Simulation summary

| compound | case | method | remark | mean length of the stretching bonds [Å] |
|---|---|---|---|---|
| (111) face of silicon with one hydrogen atom chemisorbed on each outermost atom | band of the Mo-Cl stretch of Cl bonded to Mo (mixed with the skeletal bend at Mo bonded to Cl, two O and Si; one mode per cell) at the reacting site after the step Si-H* + MoO2Cl2 → Si-MoO2Cl* + HCl, 1.2 nm² cell | DFT-PBEsol | the product may have lower forms | 2.247 |
| OCH₃-terminated α-cristobalite SiO₂(101) (4.9 OCH₃/nm²) | band of the O-C stretch of CH3 bonded to O (mixed with the Si-O stretch of O bonded to C and Si; skeletal bend at Si bonded to four O; 8 modes per cell), 1.6 nm² cell | rev-vdW-DF2 | - | 1.433 |